Q: What does r²SCAN+D3(BJ) give for SnSSe (P3m1)?
A: The theoretical lowest direct band-gap energy E_dir is 1.110 eV.

Q: What does GW (G0W0@PBE) give for 4H-GeC?
A: The theoretical lowest direct band-gap energy E_dir is 4.155 eV.

Q: What does GW (G0W0@PBE) give for GaAlAs2 (P3m1)?
A: The theoretical lowest direct band-gap energy E_dir is 1.294 eV.

Task: estimate the HSE06@PBE result for a sheet of WMoSe4 (+1.6% uniaxial strain along a shortest lattice vector).
Answer: theoretical lowest direct band-gap energy E_dir 2.031 eV

Q: What does HSE03 give for Sc2Ge2Se5 (P-3m1)?
A: The theoretical lowest direct band-gap energy E_dir is 1.070 eV.

Task: estimate the HSE result for Sc2YLaO6 (P-3m1).
Answer: theoretical lowest direct band-gap energy E_dir 4.919 eV

Task: estimate the LDA result for ZrO2 (P42/nmc).
Answer: theoretical lowest direct band-gap energy E_dir 4.073 eV
Measurements on ZrO2 (tetragonal, P42/nmc) find a smallest direct gap of 5.87 eV (film, nanostructure, 5 nm layers in Al2O3 nanolaminate, Al2O3 absorption subtracted, optical transmission and reflection).

Task: estimate the LDA result for HfLa2CaO6 (P21/c).
Answer: theoretical lowest direct band-gap energy E_dir 4.521 eV

Q: What does RPBE give for Ga2InLuO6 (P-3m1) (on the lattice of ScInGa2O6)?
A: The theoretical lowest direct band-gap energy E_dir is 2.017 eV.

Task: estimate the HSE result for ordered Ga0.5Al0.5N (P3m1).
Answer: theoretical lowest direct band-gap energy E_dir 4.227 eV

Q: What does HSE give for AlIn3As4 (P-43m) (+1.5% shear strain between [110] and [001]) (remark: doubtful: the step to a band edge, which was taken from another method's bands, may not hold here)?
A: The theoretical lowest direct band-gap energy E_dir is 0.775 eV.

Q: What does HSE06@PBE give for NaH2P3O9 (P-1) (on the lattice of NaH2As3O9)?
A: The theoretical lowest direct band-gap energy E_dir is 7.059 eV.